First-principles data

| compound | space group | functional | result |
|---|---|---|---|
| monoclinic AuVO4 | Cc | r2SCAN+rVV10 | distance between the nearest vanadium and oxygen atoms 1.70 Å; distance between the nearest gold and oxygen atoms 1.97 Å |
| monoclinic La4V5Si4O22 | C2/m | r2SCAN | distance between the nearest silicon and oxygen atoms 1.59 Å; distance between the nearest vanadium and oxygen atoms 1.96 Å; distance between the nearest lanthanum and oxygen atoms 2.43 Å |
| orthorhombic GdRu2SiC | Cmcm | r2SCAN | distance between the nearest ruthenium and carbon atoms 1.86 Å; distance between the nearest ruthenium and silicon atoms 2.47 Å; distance between the nearest gadolinium and carbon atoms 2.67 Å |
| HfTa2Te6 | C2/m | r2SCAN+rVV10 | distance between the nearest tantalum and tellurium atoms 2.75 Å; distance between the nearest hafnium and tellurium atoms 2.84 Å |
| orthorhombic NbRuSi | Ima2 | r2SCAN | distance between the nearest ruthenium and silicon atoms 2.44 Å; distance between the nearest niobium and silicon atoms 2.57 Å |
| alpha-quartz GeO2 | P3121 | r2SCAN | distance between the nearest germanium and oxygen atoms 1.74 Å |
| monoclinic Cu2In2SiS6 | Cc | r2SCAN | distance between the nearest silicon and sulfur atoms 2.10 Å; distance between the nearest copper and sulfur atoms 2.34 Å; distance between the nearest indium and sulfur atoms 2.48 Å |
| tetragonal Ba2RuRhGe2 | P-4m2 | r2SCAN+rVV10 | distance between the nearest rhodium and germanium atoms 2.47 Å; distance between the nearest ruthenium and germanium atoms 2.47 Å; distance between the nearest barium and germanium atoms 3.34 Å |